First-principles data

- Fd-3m Ge_(1−x)B_x with x = 0.781% (3.4×10²⁰ substitutional B atoms per cm³), regularly spaced neutral dopants, constrained to the pristine r2SCAN cell, no SO coupling, CBM assigned to the L point: LAK on r²SCAN geometries (remark: not checked against measurements) conduction band energy at the Γ point with respect to the CBM in the pristine host 0.032 eV, change with doping in the energy of the zone-centre valley relative to the conduction band edge -0.006 eV, energy separation of the Δ valley at 0.81 ΓX from the conduction band edge in the undoped material 0.300 eV, doped-minus-undoped energy of the conduction valley at fraction 0.81 along Γ–X, each referenced to its own band edge 0.009 eV
- Fd-3m Ge_(1−x)C_x with x = 1.85% (8.1×10²⁰ substitutional C atoms per cm³), regularly spaced neutral dopants, constrained to the pristine r2SCAN cell, no SO coupling, CBM assigned to the L point: LAK on r²SCAN geometries (remark: not checked against measurements; the doped cell is a semimetal) conduction band energy at the Γ point with respect to the CBM in the pristine host 0.032 eV, energy separation of the Δ valley at 0.81 ΓX from the conduction band edge in the undoped material 0.301 eV, doped-minus-undoped energy of the conduction valley at fraction 0.81 along Γ–X, each referenced to its own band edge 0.200 eV
- Fd-3m Ge_(1−x)Sn_x with x = 0.463% (2.0×10²⁰ substitutional Sn atoms per cm³), regularly spaced neutral dopants, constrained to the pristine r2SCAN cell, no SO coupling, CBM assigned to the L point: r2SCAN (remark: not checked against measurements) conduction band energy at the Γ point with respect to the CBM in the pristine host -0.062 eV, change with doping in the energy of the zone-centre valley relative to the conduction band edge 0.002 eV, energy separation of the Δ valley at 0.81 ΓX from the conduction band edge in the undoped material 0.346 eV, doped-minus-undoped energy of the conduction valley at fraction 0.81 along Γ–X, each referenced to its own band edge -0.006 eV
- Ge (Fd-3m) with In on 0.781% of the Ge sites (3.4×10²⁰ cm⁻³), periodic array of neutral dopants, at the undoped r2SCAN lattice, no spin-orbit coupling, conduction band edge taken at L: r2SCAN (remark: not checked against measurements) conduction band energy at the Γ point with respect to the CBM in the pristine host -0.062 eV, change with doping in the energy of the zone-centre valley relative to the conduction band edge 0.003 eV, energy separation of the Δ valley at 0.81 ΓX from the conduction band edge in the undoped material 0.346 eV, doped-minus-undoped energy of the conduction valley at fraction 0.81 along Γ–X, each referenced to its own band edge -0.003 eV
- heavily thallium-doped germanium (Fd-3m, 3.12% of sites substituted, 1.4×10²¹ cm⁻³), regularly spaced neutral dopants, constrained to the pristine r2SCAN cell, no SO coupling, CBM assigned to the L point: HSE06 on r²SCAN geometries (remark: not checked against measurements) conduction band energy at the Γ point with respect to the CBM in the pristine host -0.047 eV, change with doping in the energy of the zone-centre valley relative to the conduction band edge -0.008 eV, energy separation of the Δ valley at 0.81 ΓX from the conduction band edge in the undoped material 0.323 eV, doped-minus-undoped energy of the conduction valley at fraction 0.81 along Γ–X, each referenced to its own band edge -0.006 eV
- Fd-3m Ge_(1−x)Al_x with x = 0.463% (2.0×10²⁰ substitutional Al atoms per cm³), regularly spaced neutral dopants, constrained to the pristine r2SCAN cell, no SO coupling, CBM assigned to the L point: TASK on r²SCAN geometries (remark: not checked against measurements) conduction band energy at the Γ point with respect to the CBM in the pristine host -0.077 eV, change with doping in the energy of the zone-centre valley relative to the conduction band edge 0.013 eV, energy separation of the Δ valley at 0.81 ΓX from the conduction band edge in the undoped material 0.439 eV, doped-minus-undoped energy of the conduction valley at fraction 0.81 along Γ–X, each referenced to its own band edge -0.010 eV
- Ge (Fd-3m) with C on 1.56% of the Ge sites (6.8×10²⁰ cm⁻³), periodic array of neutral dopants, at the undoped r2SCAN lattice, no spin-orbit coupling, conduction band edge taken at L: LAK on r²SCAN geometries (remark: not checked against measurements) conduction band energy at the Γ point with respect to the CBM in the pristine host 0.032 eV, energy separation of the Δ valley at 0.81 ΓX from the conduction band edge in the undoped material 0.301 eV, doped-minus-undoped energy of the conduction valley at fraction 0.81 along Γ–X, each referenced to its own band edge 0.030 eV
- Ge (Fd-3m) with B on 0.463% of the Ge sites (2.0×10²⁰ cm⁻³), periodic array of neutral dopants, at the undoped r2SCAN lattice, no spin-orbit coupling, conduction band edge taken at L: LAK on r²SCAN geometries (remark: not checked against measurements) conduction band energy at the Γ point with respect to the CBM in the pristine host 0.032 eV, change with doping in the energy of the zone-centre valley relative to the conduction band edge -0.004 eV, energy separation of the Δ valley at 0.81 ΓX from the conduction band edge in the undoped material 0.301 eV, doped-minus-undoped energy of the conduction valley at fraction 0.81 along Γ–X, each referenced to its own band edge 0.004 eV
- Fd-3m Ge_(1−x)As_x with x = 0.781% (3.4×10²⁰ substitutional As atoms per cm³), regularly spaced neutral dopants, constrained to the pristine r2SCAN cell, no SO coupling, CBM assigned to the L point: r2SCAN (remark: not checked against measurements) conduction band energy at the Γ point with respect to the CBM in the pristine host -0.062 eV, change with doping in the energy of the zone-centre valley relative to the conduction band edge -0.017 eV, energy separation of the Δ valley at 0.81 ΓX from the conduction band edge in the undoped material 0.346 eV, doped-minus-undoped energy of the conduction valley at fraction 0.81 along Γ–X, each referenced to its own band edge 0.006 eV
- Ge (Fd-3m) with Ga on 3.12% of the Ge sites (1.4×10²¹ cm⁻³), periodic array of neutral dopants, at the undoped r2SCAN lattice, no spin-orbit coupling, conduction band edge taken at L: LAK on r²SCAN geometries (remark: not checked against measurements) conduction band energy at the Γ point with respect to the CBM in the pristine host 0.032 eV, change with doping in the energy of the zone-centre valley relative to the conduction band edge 0.013 eV, energy separation of the Δ valley at 0.81 ΓX from the conduction band edge in the undoped material 0.301 eV, doped-minus-undoped energy of the conduction valley at fraction 0.81 along Γ–X, each referenced to its own band edge -0.020 eV
- Fd-3m Ge_(1−x)N_x with x = 0.463% (2.0×10²⁰ substitutional N atoms per cm³), regularly spaced neutral dopants, constrained to the pristine r2SCAN cell, no SO coupling, CBM assigned to the L point: r2SCAN (remark: not checked against measurements) conduction band energy at the Γ point with respect to the CBM in the pristine host -0.061 eV, energy separation of the Δ valley at 0.81 ΓX from the conduction band edge in the undoped material 0.346 eV, doped-minus-undoped energy of the conduction valley at fraction 0.81 along Γ–X, each referenced to its own band edge -0.040 eV
- heavily silicon-doped germanium (Fd-3m, 3.12% of sites substituted, 1.4×10²¹ cm⁻³), regularly spaced neutral dopants, constrained to the pristine r2SCAN cell, no SO coupling, CBM assigned to the L point: TASK on r²SCAN geometries (remark: not checked against measurements) conduction band energy at the Γ point with respect to the CBM in the pristine host -0.077 eV, change with doping in the energy of the zone-centre valley relative to the conduction band edge 0.049 eV, energy separation of the Δ valley at 0.81 ΓX from the conduction band edge in the undoped material 0.439 eV, doped-minus-undoped energy of the conduction valley at fraction 0.81 along Γ–X, each referenced to its own band edge -0.037 eV